{"formula": "clean Si(100)-p(2×2) buckled-dimer surface after addition of 8.5 Cl atoms per nm²", "case": "recoil ejection of SiCl3 from the surface, T = 0 K, supercell area 1.18 nm², one trajectory following a 3.378 eV outward normal recoil of the whole SiCl3 species, with its Si atom 1.35 Å deeper than the topmost atom and 1 Si–Si bond to the surface", "xc": "r²SCAN molecular dynamics", "remark": "may be off, as the trajectory didn't conserve energy well", "largest displacement in the slab (as the SiCl3 comes clear) [Å]": 0.58}
{"formula": "Si3N4 (amorphous, rearranged, with NH2 and NH)", "case": "recoil ejection of NH2 from the surface, recoil: 6.206 eV to whole NH2, direction: outward normal, surface attachment: 1 N-Si bond, depth of group's N below highest atom: 0.75 Å, cell: 1.16 nm², temperature: 0 K, one trajectory", "xc": "r²SCAN molecular dynamics", "remark": "a learned potential made the glass", "largest displacement in the slab (as the NH2 comes clear) [Å]": 0.28}